DFT results

| Formula | System | Method | Remark | Result |
|---|---|---|---|---|
| (Al, Nb) co-doped SrTiO₃ perovskite (1 Al and 1 Nb on Ti sites per 4 f.u.) | lowest arrangement found, stress-free, space group P4/m, pseudocubic axes a ≤ b ≤ c | PBEsol on r2SCAN+rVV10 geometries | not checked against measurements | ⟨Z*aa⟩ of Sr 2.53 e; mean Born effective charge Z*bb of Sr 2.53 e; avg. Sr Born effective charge (BEC, cc component) 2.63 e; ⟨Z*aa⟩ of Nb 8.29 e; mean Born effective charge Z*bb of Nb 8.29 e; avg. Nb Born effective charge (BEC, cc component) 6.24 e |
| Ru(PF₃)₂(a) → Ru(PF₃)(a) + PF₃(a) on the (110) face of CsCl-prototype RuSi terminated by both Ru and Si | - | r2SCAN+rVV10//rev-vdW-DF2 | this method puts whole depositions too far uphill | reaction energy at infinite separation of the adsorbed species 0.34 eV |
| CH₃CHOH adsorbed on a (0001) ruthenium surface already carrying 1.9 ethylcyclopentadienyl ligands per square nanometer | 1.59 nm² cell | optB88-vdW//rev-vdW-DF2 | the same calculation in rev-vdW-DF2 missed its lab check on clean surfaces; the clean surface's cell may differ in width | ΔΔE_ads vs. clean surface (positive = weaker binding) 0.11 eV |
| Si(001)-(2×1):Br surface, apart from the reacting sites | reaction SiH2Cl2(g) → SiH2Cl* + Cl* (dissociative adsorption) at the two atoms of one dimer (bare Si and bare Si), 2.36 nm² cell | transition-state theory on r2SCAN+rVV10 | this method missed its lab check on barriers | log10 k (s⁻¹) for barrier crossing from the adsorbed state, 800 °C 11.8; log10 k (s⁻¹) for barrier crossing from the adsorbed state, 1000 °C 11.9 |